{"compound": "GaN in the NaCl (B1) structure containing 12.5% zinc and 12.5% tin on the metal sites", "system": "stress-free, Ga₃₆Zn₆Sn₆N₄₈ SQS supercell, one configuration", "method": "HSE06 on r²SCAN+rVV10 geometries", "remark": "the same calculation in r2SCAN+rVV10 missed its lab check", "ΔE vs. wurtzite (B4) [meV per formula unit]": 793.8}
{"compound": "layered hexagonal Al₀.₇₅Sc₀.₂₅N alloyed with Mg and Si (8.33% and 8.33% of the cation sublattice, respectively), flat layers imposed", "system": "stress-free, Al₂₈Sc₁₂Si₄Mg₄N₄₈ SQS supercell, one configuration", "method": "DFT (r2SCAN)", "remark": "not checked against measurements", "ΔE vs. wurtzite (B4) [meV per formula unit]": 132.6}
{"compound": "zinc blende Al0.67Sc0.33N with Ca on 4.17% of the cation sites and Hf on 4.17% of the cation sites", "system": "stress-free, one quasi-random Al28Sc16Hf2Ca2N48 cell", "method": "DFT (LDA)", "remark": "not checked against measurements", "ΔE vs. wurtzite (B4) [meV per formula unit]": 126.2}
{"compound": "Zn₀.₆₇Mg₀.₃₃O in the layered hexagonal phase constrained to stay flat, with S replacing 4.17% of the anions", "system": "stress-free, Zn₃₂Mg₁₆O₄₆S₂ SQS supercell, one configuration", "method": "DFT (LDA)", "remark": "not checked against measurements", "ΔE vs. wurtzite (B4) [meV per formula unit]": 74.6}